Simulation summary

[r²SCAN ΔSCF on r²SCAN+rVV10 geometries] adsorbate-free W(110), surface W atom (bonded to 10 W, and to 2 O and Ru of the adsorbate; 0.1 Å above the adsorbate-free surface's top heavy atom) beside reacted RuO4 (split into Ru (on W) and 4 × O (on W)), adsorption density 0.88 nm⁻² (remark: its lab check passed, but had no case like this; other products may be lower): Fermi-referenced W 4f7/2 XPS binding energy calibrated to a single measured peak = 31.88 eV, tungsten 4f7/2 core-electron binding energy shift (ΔCEBE) from the same level in the substrate = 0.49 eV, ΔBE_initial(W 4f7/2) vs. substrate peak = 0.66 eV, W 4f7/2 core-level shift from the substrate line (final-state part only) = -0.17 eV
[RPBE ΔSCF on r²SCAN+rVV10 geometries] adsorbate-free Ru(0001), W atom (in Cl4W; bonded to 4 Cl, and to 3 Ru of the surface) of the adsorbed product of the step WCl5 → WCl4* + Cl*, adsorption density 0.99 nm⁻² (remark: its lab check passed, but had no case like this; its calibration, in a metal, may not carry over; the product may have lower forms; less sure for a transition metal in a compound): Fermi-referenced W 4f7/2 XPS binding energy calibrated to a single measured peak = 32.15 eV
[r²SCAN ΔSCF] amorphous HfO2 film between (110)-oriented tungsten electrodes, W atom (bonded to 14 W at 2.71 to 3.20 Å; 4.4 Å into the electrode from the electrode's outer plane) in a stack (remark: atoms' shifts narrowly missed their lab check; one small model of the interface; the stack has a lower, rebuilt form): XPS binding energy of W 4f7/2 with respect to the Fermi level, calibrated to a single experimental line = 31.07 eV, W 4f core-level shift relative to the mean binding energy inside the electrode = -0.01 eV